Calculated properties

r²SCAN+U predicts that GeV₂O₆ (P1̄, #2) (remark: the magnetic order is undecided) has a net spin moment of 0.22 μB per atom. DFT (r2SCAN) predicts that Cs₂TeBr₂F₄ (P1̄, #2) has a formation energy of -2.19 eV per atom. r²SCAN+rVV10 predicts that ZnGa3Ge2As3Te (P-3m1) has a net spin moment of 0.00 μB per atom. DFT (r2SCAN) gives MnFe₂Ge₃ (Cmmm, #65) a largest atomic magnetic moment of 2.52 μB, a magnetic polarization J of 0.00 T, a spin polarization ratio at the Fermi energy (absolute value) of 0.00 % and an energy change from FM to the most stable non-FM ordering of -8 meV per magnetic atom. DFT (r2SCAN) predicts that LiFeO2 (C2/m) has a ρ of 4.30 g/cc, an E_hull (compound itself excluded from the hull) of 79 meV/atom and a cohesive energy Ec of 4.83 eV per atom. Experimentally, LiFeO2 (cubic, Fm-3m) has a density of 4.368 g/cm³ (single crystal). DFT-PBEsol gives the (100) surface of Ba₄La₂Cu₅TaO₁₄ (P4/mbm, #127) a work function Φ of 4.88 eV. the study of a defect (r²SCAN+rVV10, against HSE06's band edges, with one trapped carrier's self-interaction removed) gives Sb-site Sn (SnSb) in CsSbS₂ (C2/c, #15) a dopant formation energy ΔEf at EF = E_VBM + Eg/2 of 0.61 eV. hybrid DFT (HSE06) predicts that YMgAlGeO₆ (Ibca, #73) has a calculated band gap of 5.40 eV. DFT (r2SCAN) predicts that Ba₃SiO₅ (I4/mcm, #140) has a ρ of 5.75 g/cc, an E_hull (compound itself excluded from the hull) of -5 meV/atom and a cohesive energy Ec of 5.93 eV per atom. r²SCAN, for its lowest face gives Sr3Nb2O7 (I4/mmm) a γs of 0.85 J/m^2. hybrid DFT (HSE06) gives Pb₄Ho₃LuO₁₄ (R3̄m, #166) (remark: 4f levels left out) a calculated band gap of 2.24 eV. learned potential, on a structure that it relaxed and DFT didn't gives the (101̄4) surface of Pd₃Se₂ (R32, #155) (slab: large) a MLIP adsorption energy of C (MLIP-relaxed structure, no DFT relaxation) of 3.29 eV, a CH₃ adsorption energy from a machine learning potential (structure relaxed with that potential, not DFT) of 0.70 eV and a MLIP adsorption energy of C relative to that of CH₃ (MLIP-relaxed structure, no DFT relaxation) of 2.59 eV. DFT (r2SCAN) gives Sc₂(CN₂)₃ (R3̄c, #167) a CBM effective mass of 2.05 m0. r²SCAN+rVV10 predicts that NaSrZr₂Zn₆ (R3m, #160) has an elastic shear modulus of 24 GPa and a Young modulus of 59 GPa. HSE06+D3 predicts that PtMo₁₂S₂₄ (P3m1, #156) has a cell volume per atom of 16.8 Å3/atom. hybrid DFT (HSE06) predicts that YBO₃ (R3̄c, #167) has a formation energy of -3.24 eV per atom. DFT (r2SCAN) predicts that BaTi₅O₁₁ (P2₁/c, #14) has a calculated band gap of 3.14 eV. r²SCAN+rVV10 predicts that W3TeS5 (P321) has a net spin moment of 0.00 μB per atom. band alignment in G0W0 (on r²SCAN's bands) predicts that the (001) surface of NbReO₆ (P2₁/m, #11) has an ionization energy (G0W0) of 8.36 eV and an E_vac − E_CBM (G0W0, most stable face) of 6.00 eV. DFT (r2SCAN) predicts that the (001) surface of Pt8CuAg15 (Cm) (slab: large) has an E_ads(O) from r2SCAN of 1.27 eV, a DFT-r2SCAN OH adsorption energy of 0.52 eV and an atomic oxygen adsorption energy minus OH adsorption energy from the r²SCAN meta-GGA of 0.75 eV. DFT (r2SCAN) predicts that Ca₇MoO₇ (P4/nmm, #129) has a formation energy of -2.93 eV per atom. DFT (r2SCAN) predicts that AgAuSe (C2/m) has a ρ of 9.62 g/cc, an E_hull (compound itself excluded from the hull) of 9 meV/atom and a cohesive energy Ec of 3.06 eV per atom. r²SCAN+rVV10 gives Rb₁₂K₁₂AgO₆Cl₁₁ (C2, #5) a formation energy of -1.68 eV per atom. r²SCAN+rVV10 gives Cs₁₂HfSiTe₂F₁₆ (P3̄m1, #164) a bulk elastic modulus of 25 GPa. HSE06+D3 gives GaClF2 (P-1) a calculated band gap of 4.57 eV. DFT-PBEsol predicts that the (211) surface of RbNi2P4 (I4/mmm) (no spin) has a work function Φ of 3.97 eV. DFT (r2SCAN) gives the (011̄1) surface of Nb₅WOs₂ (P3₁21, #152) a surface formation energy of 3.04 J/m^2. DFT (r2SCAN) predicts that Ba₂ScSbO₆ (Fm3̄m, #225) has a net spin moment of 0.00 μB per atom. r²SCAN+D4 gives H₂Si₂O₃ (R3m, #160) an energy of exfoliation of 7.6 meV Å⁻². DFT (r2SCAN) gives BiSbP₆ (P2₁3, #198) a net spin moment of 0.00 μB per atom. hybrid DFT (HSE06) gives MgNiIr₅CdB₂ (P2/m, #10) a cell volume per atom of 12.9 Å3/atom. DFT (r2SCAN) gives the (112) surface of AgBiF₄ (I4₁/amd, #141) an ionization potential (IP) of 6.48 eV.